Computed values

Formula  Space group  Case  Functional  Remark  Electron affinity [eV]
Tl5Br4I  I4/mmm  (110) surface, 6.6 Å film  PBEsol  -  2.63
Fr2Na3Br5(010) surface  #12  7.0 Å thick film  PBEsol  doubtful: the cell may not be fully relaxed  2.11
LaCN2F(110) surface  #11  12.6 Å thick film  SCAN+rVV10  -  2.22
PbSn4Se5(100) surface  #12  18.3 Å thick film  HSE06  doubtful: the cells may differ in a second way, such as a distortion that only some of them made, so their differences needn't come from the stated change  4.35
MgPb3SnS5  R3m  (11-20) surface, 4.0 Å film  r2SCAN  -  2.81
Bi2S2Se(010) surface  #71  5.5 Å thick film  N12-SX  -  3.61
CaTl2I4(100) surface  #12  19.6 Å thick film  TM  doubtful: the cells may differ in a second way, such as a distortion that only some of them made, so their differences needn't come from the stated change  2.98
Ga3B2NP4(11-20) surface  #160  6.9 Å thick film  r2SCAN  -  4.33
CsErS2  R-3m  (11-20) surface, 4.0 Å film  r2SCAN  -  3.41
ScHfTaO6(100) surface  #102  7.2 Å thick film  HSE06  -  3.66
YAuO2(11-20) surface  #166  12.4 Å thick film  PBEsol  -  2.00
Rb2NaMnH6(11-20) surface  #164  8.9 Å thick film  r2SCAN  -  1.74
BaN3Cl(010) surface  #11  8.9 Å thick film  HISS  -  0.99
In4N3As(11-20) surface  #156  7.3 Å thick film  r2SCAN  -  4.63
MgZnTe2(100) surface  #33  11.4 Å thick film  PBEsol  -  3.45
SrScAgSSe2(110) surface  #63  7.7 Å thick film  HSE06  -  2.73